{"compound": "triclinic tin silicide SnSi5", "space_group": "P1", "system": "point defect As_Si (site 8 of 10), site fraction 1/30", "method": "PET-OMAD-S (machine-learned potential)", "ΔE_sub [eV]": 0.4}
{"compound": "Hf2AsP", "space_group": "R3m", "system": "Zr substituting for Hf (site 2 of 2), 1 in 26", "method": "optB86b-vdW", "remark": "doubtful: it includes the strain energy of another functional's geometry", "ΔE_sub [eV]": -0.3}
{"compound": "tetragonal NbPt6In intermetallic", "space_group": "P4/mmm", "system": "point defect Ti_Nb, site fraction 1/4", "method": "rev-vdW-DF2", "remark": "doubtful: it includes the strain energy of another functional's geometry", "ΔE_sub [eV]": -0.9}
{"compound": "anti-ThCr2Si2-type La2BiO2", "system": "point defect Se_O, site fraction 1/10", "method": "r²SCAN", "remark": "doubtful", "ΔE_sub [eV]": 5.3}
{"compound": "monoclinic In4NP2As", "space_group": "Pm", "system": "point defect Si_As, site fraction 1/4", "method": "GAM", "remark": "doubtful: it includes the strain energy of another functional's geometry", "ΔE_sub [eV]": 1.6}
{"compound": "tetragonal In4P2AsSb", "space_group": "I-4", "system": "point defect Se_As, site fraction 1/5", "method": "PBEsol", "remark": "doubtful", "ΔE_sub [eV]": -0.3}
{"compound": "tetragonal strontium platinum aluminum germanide Sr2Pt3Al4Ge", "space_group": "P-4m2", "system": "point defect Pb_Ge, site fraction 1/4", "method": "MS-PBEl", "remark": "doubtful: it includes the strain energy of another functional's geometry", "ΔE_sub [eV]": 0.8}
{"compound": "triclinic MgGaAlSe2Te2", "space_group": "P1", "system": "point defect Bi_Se (site 1 of 2), site fraction 1/10", "method": "r²SCAN", "ΔE_sub [eV]": 2.6}
{"compound": "hexagonal LiBaBi intermetallic", "space_group": "P63/mmc", "system": "point defect Sn_Bi, site fraction 1/8", "method": "PBEsol", "ΔE_sub [eV]": 1.3}
{"compound": "WTe2", "system": "Sb substituting for Te in a sheet, 1 in 24", "method": "r²SCAN", "remark": "doubtful", "ΔE_sub [eV]": 1.3}
{"compound": "epsilon-Fe", "system": "point defect Ga_Fe, site fraction 1/36", "method": "r²SCAN", "ΔE_sub [eV]": -17.7}
{"compound": "InGaAs2", "space_group": "I-42m", "system": "Ge substituting for In (site 1 of 2), 1 in 8", "method": "PBEsol", "remark": "doubtful", "ΔE_sub [eV]": 0.8}
{"compound": "vacancy-ordered double perovskite Rb2SnCl6", "space_group": "Fm-3m", "system": "Sr substituting for Rb, 1 in 8", "method": "PBEsol", "ΔE_sub [eV]": -1.0}
{"compound": "InBiTe2", "space_group": "R3m", "system": "Tl substituting for In, 1 in 7", "method": "LDA", "ΔE_sub [eV]": -0.2}
{"compound": "monoclinic lithium tantalum oxide Li3TaO4", "space_group": "P2/c", "system": "point defect Mg_Li (site 3 of 3), site fraction 1/12", "method": "PBEsol", "ΔE_sub [eV]": 1.1}
{"compound": "TaIr", "space_group": "Pmma", "system": "Pb substituting for Ir (site 2 of 2), 1 in 12", "method": "HSE06", "remark": "doubtful: it includes the strain energy of another functional's geometry", "ΔE_sub [eV]": 3.2}
{"compound": "Cs2NaBiCl6", "space_group": "Fm-3m", "system": "O substituting for Cl, 1 in 18", "method": "LDA", "ΔE_sub [eV]": 2.0}
{"compound": "tetragonal yttrium gold silicide YAu2Si2", "space_group": "I4/mmm", "system": "point defect Al_Si, site fraction 1/10", "method": "TM", "remark": "doubtful: it includes the strain energy of another functional's geometry", "ΔE_sub [eV]": 0.0}
{"compound": "tetragonal titanium aluminum nitride TiAlN", "space_group": "I-4m2", "system": "point defect Cr_Ti, site fraction 1/10", "method": "r2SCAN+rVV10", "remark": "doubtful: it includes the strain energy of another functional's geometry", "ΔE_sub [eV]": 1.1}
{"compound": "trigonal palladium thallium fluoride PdTl2F6", "space_group": "P-3m1", "system": "point defect In_Tl, site fraction 1/6", "method": "PET-OMat-S (machine-learned potential)", "ΔE_sub [eV]": 0.4}
{"compound": "SrBeSbH", "space_group": "P3m1", "system": "Bi substituting for Sb, 1 in 9", "method": "PBEsol", "ΔE_sub [eV]": 0.5}
{"compound": "tetragonal ytterbium cadmium sulfide Yb2CdS4", "space_group": "I41/amd", "system": "point defect Bi_Cd, site fraction 1/4", "method": "HSE06", "ΔE_sub [eV]": -0.4}
{"compound": "MgCd3Zn2O6", "space_group": "Pm", "system": "Sb substituting for Mg, 1 in 4", "method": "HSE06", "ΔE_sub [eV]": 3.9}
{"compound": "trigonal tantalum niobium vanadium carbide Ta3NbV2C6", "space_group": "P3m1", "system": "point defect W_V (site 2 of 2), site fraction 1/8", "method": "mBEEF", "remark": "doubtful: it includes the strain energy of another functional's geometry", "ΔE_sub [eV]": 1.3}
{"compound": "orthorhombic cobalt aluminum germanide Co4Al3Ge", "space_group": "Pmmm", "system": "point defect Fe_Co (next to 8 Al), site fraction 1/16", "method": "MACE-MPA-0 (machine-learned potential)", "ΔE_sub [eV]": 0.3}
{"compound": "CaH2PbO2Br2", "space_group": "Cm", "system": "Cl substituting for Br (site 2 of 2), 1 in 8", "method": "r2SCAN+rVV10", "ΔE_sub [eV]": -0.3}
{"compound": "tetragonal silver titanium telluride Ag4TiTe4", "space_group": "I-42m", "system": "point defect Bi_Ti, site fraction 1/4", "method": "PBEsol", "ΔE_sub [eV]": 2.8}
{"compound": "orthorhombic francium rubidium hydride FrRb4H5", "space_group": "Immm", "system": "point defect Cl_H (site 1 of 3), site fraction 1/15", "method": "r²SCAN", "ΔE_sub [eV]": -3.8}
{"compound": "tetragonal sodium gallium telluride NaGaTe2", "space_group": "I-42d", "system": "point defect Ge_Ga, site fraction 1/8", "method": "PBEsol", "ΔE_sub [eV]": 1.4}
{"compound": "triclinic barium magnesium aluminum arsenide Ba2MgAl2As4", "space_group": "P-1", "system": "point defect Ag_Mg, site fraction 1/4", "method": "HSE06", "remark": "doubtful: it includes the strain energy of another functional's geometry", "ΔE_sub [eV]": 1.9}
{"compound": "orthorhombic calcium tin oxide Ca2SnO4", "space_group": "Imma", "system": "point defect Bi_Sn, site fraction 1/4", "method": "r²SCAN", "ΔE_sub [eV]": 2.8}
{"compound": "tetragonal tantalum boride Ta3B2", "space_group": "P4/mbm", "system": "point defect Ir_Ta (6-fold site), site fraction 1/18", "method": "LDA", "remark": "doubtful: it includes the strain energy of another functional's geometry", "ΔE_sub [eV]": 1.8}